{"formula": "4H-Ag", "sg": "P6₃/mmc", "case": "(0001) facet, 11.7 Å slab", "xc": "DFT (r2SCAN)", "mean distance to the closest neighbouring atom [Å]": 2.895, "film thickness t from the outermost nuclear positions [Å]": 9.441, "closest atom–atom distance [Å]": 2.893}
{"formula": "SnPbGe₂", "sg": "Pm", "xc": "AM05", "DOS near EF (about ±0.4 eV) [states/eV per atom]": 0.216}
{"formula": "PbBr₂", "case": "sheet", "xc": "r2SCAN+rVV10", "ionization potential (IP) [eV]": 7.27}
{"formula": "CdIn₂Se₄", "sg": "P-42m", "case": "Cl atom occupying a Se lattice site, 1 in every 16 substituted", "xc": "DFT (r2SCAN)", "substitutional energy [eV]": 0.47}
{"formula": "Zr₃C₂N", "sg": "Immm", "xc": "WC", "remark": "doubtful: it includes the strain energy of another functional's geometry", "formation enthalpy [eV/atom]": -1.33}
{"formula": "TiSi", "sg": "Cmmm", "case": "(010) facet, 10.3 Å slab", "xc": "r2SCAN+rVV10", "remark": "doubtful: it includes the strain energy of another functional's geometry", "surface energy per unit area [J/m2]": 1.42}
{"formula": "hexagonal Laves phase TaCr₂", "experiment": "a = 4.925, c = 8.062 Å (MgZn2 type (C14), high-temperature form)", "xc": "DFT (PBEsol)", "cell length a [Å]": 4.839, "lattice constant c [Å]": 7.965}
{"formula": "HfZr₂TiO₈", "sg": "P2", "case": "F atom occupying an O lattice site (site 2 of 4), 1 in every 32 substituted", "xc": "DFT (PBEsol)", "remark": "doubtful: the moment doesn't fit the electron count, so bands are partly filled on this k-mesh", "total spin moment ms of the cell [μB]": 0.690, "largest single-site spin moment (m_max) [μB]": 0.116}
{"formula": "CoNiCu", "sg": "P3m1", "case": "(11-20) surface, 6.2 Å film", "xc": "DFT (PBEsol)", "DOS near EF (about ±0.2 eV) [states/eV per atom]": 1.144, "DOS spin polarization near EF [%]": -69.86, "largest single-site spin moment (m_max) [μB]": 1.849}
{"formula": "InAl₂Sb₃", "sg": "P3m1", "case": "neutral vacancy on the Al sublattice (site 2 of 2), 24-atom host supercell, chemical potentials taken from the elemental phases", "xc": "revPBE+D3(BJ)", "remark": "doubtful: it includes the strain energy of another functional's geometry", "energy of formation [eV]": 2.41}
{"formula": "Pb₅SeTe₄", "sg": "R-3m", "xc": "DFT (PBEsol)", "elastic stiffness coefficient c33 [GPa]": 66.27, "elastic stiffness coefficient c44 [GPa]": 45.84, "VRH Poisson's ratio": 0.252, "longitudinal sound velocity vl (polycrystalline) [km s⁻¹]": 3.161, "S-wave velocity of the polycrystalline material [km s⁻¹]": 1.820, "Debye temperature from elastic constants [K]": 188.8}
{"formula": "NaLiAl2O4", "sg": "C2/m", "case": "(010) surface, 7.1 Å film", "xc": "DFT (r2SCAN)", "ionization potential (IP) [eV]": 5.52}